First-principles data

Calculations on YPS [Pnma] with r2SCAN + SOC (remark: The undoped crystal's own electrons and holes change the coefficient by 10 μV/K or more up to 10¹⁹ per cm³ at 600 K and up to 10²⁰ at 900 K, and the second set's often at heavier doping and lower temperature too. Those values, of which some even have their sign reversed, hang on the gap, and on giving electrons and holes the same relaxation time. r2SCAN usually makes a gap too narrow. HSE06 gives these bands a gap of 0.89 eV) yield a undoped conductivity over relaxation time (300 K) of 0.00024 ×10¹⁸ per Ω m s, a undoped conductivity over relaxation time (600 K) of 0.095 ×10¹⁸ per Ω m s and a undoped conductivity over relaxation time (900 K) of 0.85 ×10¹⁸ per Ω m s.